First-principles data

With TM, we obtain for Ti2MoC2Si in P63mc, hexagonal a mean density of states in a window of roughly ±0.4 eV centred on EF of 0.361 states/eV per atom.